Simulation summary

DFT (PBE) run on stannite copper iron tin sulphide finished: net magnetization = 0.49 μB per atom
DFT (PBE) run on intermetallic Fe7Ni in Im-3m, No. 229, biaxial ε_∥ = +1.6%, (111) plane finished: net magnetization = 2.32 μB per atom
DFT (PBE) run on vanadium niobium oxide VNbO4 in Pc, No. 7 finished: net magnetization = 0.33 μB per atom
SCAN run on intermetallic MnFePtCo5 in Pmmm, No. 47, +2% uniaxial deformation along [010] finished: net magnetization = 2.02 μB per atom